ordered Sn<sub>0.5</sub>Ge<sub>0.5</sub>S (Pmc2<sub>1</sub>) | hybrid DFT (HSE06) | net spin moment 0.0 μB/atom
bismuth orthoniobate (C2/c) | r2SCAN+rVV10 | net spin moment 0.0 μB/atom
AgC4N3 (Ima2) | DFT (r2SCAN) | net spin moment 0.0 μB/atom
SrGaSnH (P3m1) | hybrid DFT (HSE06) | net spin moment 0.0 μB/atom
Ba<sub>2</sub>HfSi<sub>2</sub>O<sub>8</sub> (P4bm) | DFT (r2SCAN) | net spin moment 0.0 μB/atom
antimony(V) chloride (Pmmn) | rev-vdW-DF2 | net spin moment 0.0 μB/atom
sodium zinc antimonide (P6<sub>3</sub>mc) | r2SCAN+rVV10 | net spin moment 0.0 μB/atom
Pb<sub>5</sub>Al<sub>2</sub>Te<sub>8</sub> (P-3m1) | r2SCAN+rVV10 | net spin moment 0.0 μB/atom
Ge2Cl3F (Cm) | r2SCAN+rVV10 | net spin moment 0.0 μB/atom
Li<sub>4</sub>SnSb<sub>3</sub> (P4/mmm) | DFT (PBE) | net spin moment 0.0 μB/atom
half-Heusler yttrium platinum antimonide | DFT (r2SCAN) | net spin moment 0.0 μB/atom
Rb<sub>2</sub>H(OH) (Cm) | r2SCAN+rVV10 | net spin moment 0.0 μB/atom
Sn<sub>2</sub>TeI<sub>2</sub> (P-3m1) | DFT (r2SCAN) | net spin moment 0.0 μB/atom
Zr7Sn (P4/mmm) | DFT (r2SCAN) | net spin moment 0.0 μB/atom
PdSc2RuTe2 (P-4m2) | optB86b-vdW | net spin moment 0.0 μB/atom
ZrO(C<sub>4</sub>O<sub>4</sub>) (P4/m) | DFT (r2SCAN) | net spin moment 0.0 μB/atom
nitric anhydride (C2/c) | r2SCAN+rVV10 | net spin moment 0.0 μB/atom
Y<sub>2</sub>PtAu (Fm-3m) | DFT (PBEsol) | net spin moment 0.0 μB/atom
SrVO<sub>3</sub>F (Pnma) | DFT (r2SCAN) | net spin moment 0.0 μB/atom
cerium tantalum nitride (R3c) | DFT (r2SCAN) | net spin moment 0.0 μB/atom
NaSr<sub>2</sub>N (P-3m1) | DFT (r2SCAN) | net spin moment 0.0 μB/atom
C15 CaPt<sub>2</sub> (Fd-3m) | DFT (r2SCAN) | net spin moment 0.0 μB/atom
sodium yttrium chloride (R-3) | r2SCAN+rVV10 | net spin moment 0.0 μB/atom
Tc<sub>3</sub>B<sub>4</sub>C (P6<sub>3</sub>/mmc) | DFT (r2SCAN) | net spin moment 0.0 μB/atom